| formula | symmetry | case | functional | density of states within about 0.2 eV of the Fermi level [states/eV per atom] |
|---|---|---|---|---|
| Hf6CoGa2 | P-62m | at 8 GPa | DFT-LDA | 1.024 |